Computed values

RPBE on r2SCAN+rVV10 geometries predicts that an MFM capacitor at V = 0 (film: Pca21 Hf₀.₅Zr₀.₅O₂ (001), both electrodes: Mo (110)) (8 cation planes thick, ordered alloy, bcc Mo strained to fit the film, abrupt single-domain model, polarization counted from cubic fluorite, with Ta in place of all the outermost cations and 1/2 O added for each outermost cation at its top interface) (remark: not checked against measurements; such voltages were far off in lab checks, mostly with the wrong sign) has a built-in voltage (top electron barrier minus bottom, at zero displacement field) of 0.21 V.

harmonic transition-state theory on r2SCAN+rVV10//rev-vdW-DF2 predicts that the reaction HCl* → Cl* + H* on Al/Cu-terminated θ-CuAl2(101) (remark: the same calculation in rev-vdW-DF2 missed its lab check on barriers) has a log10 of the forward rate constant in s⁻¹ (200 °C) of 11.6, a log10 of the forward rate constant in s⁻¹ (300 °C) of 11.6, a log10 of the forward rate constant in s⁻¹ (400 °C) of 11.7, a log10 of the backward rate constant in s⁻¹ (300 °C, per site at unit coverages) of -3.6 and a log10 of the reaction probability per collision from the gas (300 °C) of -0.5.

RPBE//rev-vdW-DF2 predicts that Mo((CH3)3CN)2Cl2 adsorbed on Mo(110) precovered with 11.4 Si per nm² (1.75 nm² cell) (remark: the same calculation in rev-vdW-DF2 missed its lab check on clean surfaces; the surface itself rearranges; an adsorbed state may be short-lived; it may split as it lands; the clean surface was searched harder than the layer) has a change in adsorption energy from the clean surface (positive if weaker) of 2.63 eV.

rev-vdW-DF2//r2SCAN+rVV10 gives the surface obtained from bare rutile SnO₂(110) by removing 3.1 O per nm² and incorporating 2 Br for every O lost (cell area 1.29 nm²) (remark: sensitive to the slab's thickness) a shift of the vacuum level from the unmodified surface (against the potential deep in the slab) of -0.03 eV.

r2SCAN meta-GGA gives hydrogen interstitial defect in a-Sn-Zn-O, Sn/Zn = 2/1 (H in a hydroxyl, charge state q = -1, hydroxyl O attached to Zn at 2.01 Å and to Sn at 2.08 Å, next O 1.64 Å from this H) (remark: a learned potential made the glass; this method's wavenumbers just missed their lab check) a harmonic O-H stretch wavenumber of 3352 cm-1, a O-H bond length of 0.981 Å and a Bader charge of H of 0.62 e.

harmonic transition-state theory on rev-vdW-DF2 predicts that the reaction Al(CH3)* → Al* + CH3* on Al-terminated Al3Ti(110) precovered with 10.7 C per nm² (1.4 nm² cell) (remark: this method missed its lab check on clean surfaces' barriers; the surface itself rearranges; the layer rearranges into a lower form than its reference; the layer has a lower arrangement that the search missed; the saddle has no imaginary mode on a rigid slab; may include a further rebuilding of the surface) has a log10 of the backward rate constant in s⁻¹ (300 °C, per site at unit coverages) of 5.1.

DD-RSH-CAM gives interstitial Ar in ScAl7N8 (Cm) (an ordered alloy) (remark: the carriers may be the host's own; a lower state may be missing; a charge may not be stable; not converged with the cell's size; this method missed its lab check on levels) a zero phonon line (electron capture at charge +1) of 3.64 eV, a relaxation energy (electron capture at charge +1) of 1.15 eV, a mean phonon energy (electron capture at charge +1) of 76 meV, a lower bound on the Huang Rhys factor (electron capture at charge +1) of 15.2, a classical barrier to nonradiative capture (electron capture at charge +1) of 1.36 eV and an emission peak if radiative (electron capture at charge +1) of 2.49 eV.

CCSD(T)//ωB97X-D3(BJ) gives the gas-phase dissociative ionization e⁻ + GeCl2(NHMe2) → GeCl(NHMe2) + Cl⁺ + 2 e⁻ (remark: not checked against measurements) a thermochemical threshold energy at 0 K of 17.06 eV.

DD-PBE0 on HSE06 geometries predicts that Si on Hf's site next to Y on Hf's site in HfSiO4 (I41/amd) (charge 0, spin 1/2, about Cs symmetry, nucleus: O with 1 Si at 1.70 Å and 1 Y at 2.50 Å, with the most spin) (remark: a lower, rearranged state exists) has an isotropic ¹⁷O hyperfine coupling a of -45.8 MHz, an axial ¹⁷O hyperfine coupling b (A∥ = a + 2b) of -131 MHz, a quadrupole coupling eQVzz/h of ¹⁷O of -14.9 MHz and a net spin on the atom (in its Voronoi cell) of 0.887 electrons.

HSE06 on r2SCAN geometries gives BAs (F-43m) with Te on 3.12% of the As sites (1.1×10²¹ cm⁻³) (periodic array of neutral dopants, at the undoped r2SCAN lattice, no spin-orbit coupling) (remark: not checked against measurements) a Fermi level above the conduction band edge (undoped host with as many electrons in rigid bands) of 0.307 eV and a density of states at the Fermi level (undoped host with as many electrons in rigid bands) of 6.7e+21 per eV per cm³.

r2SCAN+rVV10 predicts that the reaction O-H* + AlEt3 → O-AlEt2* + C2H6 (first ligand exchange) on monoclinic HfO₂(001) hydroxylated to 7.6 bridging OH/nm² (simulation cell of area 1.06 nm²) (remark: this method missed its lab check on barriers) has an activation barrier (from the adsorbed state) of 0.32 eV, a transition-state energy (relative to the separated reactants) of -1.71 eV, a reverse barrier (from the adsorbed products) of 0.98 eV and an overall barrier (largest rise from any state to a later one, desorption included) of 0.32 eV.

rev-vdW-DF2//r2SCAN+rVV10 gives the etch step (*Ge)GeF3 + HF(g) + NH3(g) → *GeH + GeF4(g) + NH3(g) (HF breaking the last Ge-Ge back bond, with NH3 as the proton's relay; once the site has reacted with 2 HF) on Ge(111) surface with each topmost Ge atom bonded to one H atom (in-plane cell area of 1.25 nm²) (remark: r2SCAN+rVV10 missed its lab check on barriers; a higher saddle may lie on the way; a lower path may exist; the saddle covers only a later part of the step) an activation barrier (from the adsorbed state) of 1.43 eV and a transition-state energy (relative to the separated reactants) of 0.35 eV.

r2SCAN+rVV10//rev-vdW-DF2 predicts that the reaction Ir(C2H4)2(acac)* → Ir(C2H4)(acac)* + C2H4* on Ir(111) precovered with 7.4 O per nm² (1.61 nm² cell, acac: acetylacetonate) (remark: the same calculation in rev-vdW-DF2 missed its lab check on clean surfaces' barriers) has an activation barrier from the adsorbed reactant of 1.20 eV.

RPBE on rescaled rev-vdW-DF2 geometries predicts that a single substitutional Sc impurity in the surface plane of Nb(110) (remark: the same calculation in rev-vdW-DF2 missed its lab check on pure metals) has a substitution energy (Sc taken from solid Sc, Nb returned to solid Nb) of -0.27 eV and a segregation energy (from the like site 4.6 Å deep, negative if this site is favored) of -0.92 eV.

HSE06 hybrid DFT gives a C–Sn defect pair (C_O–Sn_Ga) in β-Ga₂O₃ (C2/m) (charge 0, spin 1/2, on the Ga site with 6 O at a mean 2.00 Å and the O site with 3 Ga at a mean 1.87 Å, about Cs symmetry, nucleus: C with 2 Ga at 1.87 Å and 1 Sn at 2.01 Å, part of the defect and with the most spin) (remark: this charge is never the stable one) an isotropic ¹³C hyperfine coupling a of 84.5 MHz, an axial ¹³C hyperfine coupling b (A∥ = a + 2b) of 70.7 MHz, a net spin on the atom (in its Voronoi cell) of 0.819 electrons, a net s spin on the atom (in its PAW sphere) of 0.026 electrons and a net p spin on the atom (in its PAW sphere) of 0.401 electrons.

PBEsol ΔSCF on r2SCAN geometries predicts that a Ca–vacancy defect pair (Ca_Y–V_O) in cubic Y₂O₃ (Ia3̄) (charge +1, on the Y site with 6 O at 2.28 Å, atom: Ca with 5 O at 2.22 to 2.34 Å, part of the defect) (remark: such values missed their lab check, which had only other elements) has a core-level Ca 2p binding-energy shift (relative to Ca on Y's site at charge -1) of 0.66 eV.

r2SCAN meta-GGA gives an H atom (of a hydroxyl; nearest O at 1.019 and 1.58 Å; its O has Ga at 1.94 Å (which has 4 O), In at 2.20 Å (3 O), In at 2.32 Å (6 O)) at interstitial H (charge -1; as a hydroxyl; nearest metals Ga at 2.5 Å, Ga at 2.5 Å, In at 2.6 Å, In at 2.7 Å and In at 2.8 Å) in amorphous 4:1:1 indium-gallium-zinc oxide (remark: such values missed their lab check, which had only other elements; a learned potential made the glass; the structure isn't a minimum in HSE06; metals trap two of the electrons, and in HSE06 such forms are almost never as stable as charge +1) a quadrupole coupling C_Q of ²H of 0.155 MHz and a field-gradient asymmetry η of 0.06.

r2SCAN meta-GGA gives a Zn atom (bonded to 4 O at 1.90 to 2.04 Å) in amorphous 1:1:2 indium-gallium-zinc oxide (undefected host, quenched structure no. 8) (remark: such values missed their lab check; a learned potential made the glass) a quadrupole coupling C_Q of ⁶⁷Zn of -21.7 MHz and a field-gradient asymmetry η of 0.70.

HISS gives a Cu interstitial defect (Cuᵢ) in α-Al₂O₃ (R3̄c) (total spin moment of 2 μB in the +3 charge state and 1 μB in the +2 charge state) (remark: such values missed their lab check) an emission width at 0 K (electron capture at charge +3) of 0.76 eV.

DD-RSH-CAM predicts that a Mo interstitial defect (Moᵢ) in Al₃GaP₄ (P4̄3m) (ordered alloy) (remark: a lower state may be missing; less sure for a partly filled d or f shell; a charge may not be stable; this method missed its lab check) has a transition level above valence band (+3/+2) of 0.15 eV and a transition level below conduction band (+3/+2) of 2.31 eV.

HSE06 hybrid DFT predicts that an Al–Li defect pair (Al_Ga–Li_Ga) in alpha-GaN (charge 0, spin 1, about C1 symmetry, nucleus: N with 3 Ga at 1.95 Å and 1 Li at 2.32 Å, with the most spin, mean of 2 alike) has a principal ¹⁴N hyperfine value (smallest in size) of -4.11 MHz, a principal ¹⁴N hyperfine value (middle in size) of -4.51 MHz, a principal ¹⁴N hyperfine value (largest in size) of 48.7 MHz and a core-polarization part of the isotropic ¹⁴N hyperfine coupling of -18.0 MHz.

ωB97M-V/C-PCM//B3LYP-D4 predicts that the aqueous cleavage of the Si-Si bond of SiHF-Si on an edge of a ten-atom cage cut from silicon and capped with H, as on a (100) face (a cluster model of silicon) by acid hydrolysis with H3O⁺ (3 extra explicit H2O, [etchant] = 1 M, associative pathway) (remark: this method missed its lab check; probably too high, as the hydronium must stay beside the bond) has a Gibbs energy barrier at 25 °C (largest rise from the reactants or any minimum reached first) of 183.3 kJ/mol and a log10 of the Eyring rate per bond in s⁻¹ (25 °C, 1 mol/L of etchant) of -19.3.

TASK gives a near-interfacial As vacancy in the Al₂O₃/InAs(001) heterostructure (In-terminated substrate) (IF 1, upper cation-terminated (001) InAs face against Al₂O₃, depth 5.1 Å in InAs, NN: 4 In) (remark: one site in one model; the same calculation in HSE06 missed its lab check) an effective correlation energy U (charge 0) of -0.06 eV and an effective correlation energy U (charge -1) of 0.66 eV.

optB88-vdW//rev-vdW-DF2 predicts that the reaction Al(N(CH3)2)3* + Ni(tmeda)Cl2* → Al(N(CH3)2)3Cl* + Ni(tmeda)Cl* on Al-terminated Ni2Al3(10-11) (tmeda: tetramethylethylenediamine) (remark: the same calculation in rev-vdW-DF2 missed its lab check; only an estimate, as no saddle converged) has an activation barrier from the separately adsorbed reactants of 4.42 eV.

HSE06 hybrid DFT predicts that Cd incorporated on the Zn sublattice (Cd_Zn) in ZnMgO₂ (Pmc2₁) (ordered alloy) has a distance from the Cd atom to its nearest neighbour, O (charge 0) of 2.14 Å and a displacement of the Cd atom from the lattice site (charge 0) of 0.03 Å.

HISS gives an O vacancy near the interface of Al-doped HfO2/SiO2 on Si(001) (0.8 Å into the amorphous SiO2 from interface 2, the first interface of SiO2 with HfO2, total charge 0, reaction: Si-Si + H2 → Si-H + H-Si) (remark: one path at one site in one model; an end point may not be fully relaxed; may include a change elsewhere in the stack; more than one step, with one saddle converged; the path dips below its end; not checked against measurements) a reverse barrier of 3.17 eV.

HSE06 on r2SCAN geometries gives an O atom (bonded to 3 Ga at 1.85 to 2.00 Å) in amorphous indium gallium oxide with an atomic In:Ga ratio of 1:5 (undefected host, quenched structure no. 6) (remark: such values missed their lab check; a learned potential made the glass) a quadrupole coupling C_Q of ¹⁷O of 5.68 MHz.

r2SCAN+rVV10 gives the band of the Al-N stretch of NH2 bonded to Al (mixed with the motion of the slab's own bonds; the lower in wavenumber of 2 such; 5 modes per cell) at the reacting site before the step N-H* + HfCl4 → N-HfCl3* + HCl on AlN(10-10), with one NH2 on each top Al and one H on each top N (0.9 nm² cell) (remark: not checked against measurements) an infrared intensity (per cell, field normal to the surface) of 0.0 km/mol.

r2SCAN+rVV10 predicts that the removal of one surface atom as SiI(g) on 4H-SiC(0001)–H (one H per topmost Si) after I substitution at 3.1 sites per nm² (cell area 0.98 nm²) (remark: not checked against measurements; an upper bound; on the hexagonally stacked one of this polytype's two terraces) has a removal energy (at the easiest site found, with any ligands taken from the surface) of 9.34 eV.

transition-state theory on rev-vdW-DF2 predicts that a single Zn adatom on bare MgO(100) (remark: the same calculation in r2SCAN+rVV10 missed its lab check on barriers; the prefactor is assumed, and may be tenfold off; only a scale, as the barrier is under 3 kT) has a rate per path of hopping in the easiest direction (25 °C) of 4.7e+12 s⁻¹, a rate per path of hopping in the easiest direction (100 °C) of 6.3e+12 s⁻¹, a rate per path of hopping in the easiest direction (250 °C) of 9.3e+12 s⁻¹ and a rate per path of hopping in the easiest direction (400 °C) of 1.2e+13 s⁻¹.

B3LYP-D4/C-PCM predicts that aqueous-phase Si–Si bond scission by water (aided by NH₃) in the SiH₂(OH)-SiH₃ cluster model of Si (3 extra explicit H2O, [etchant] = 1 M, associative pathway) (remark: this method missed its lab check) has a Gibbs energy rise at 25 °C (between the two points that set ωB97M-V's barrier) of 65.6 kJ/mol.

B3LYP-D4/C-PCM gives the first intermediate in the aqueous cleavage of the Si-O bond of SiF3-OSn(OH)3 (a cluster model of a silicate of Sn) by acid hydrolysis with H3O⁺ (3 further explicit waters, etchant at 1 mol/L, associative path; at this point: adduct) a Si-O distance (bond to the leaving group) of 1.645 Å.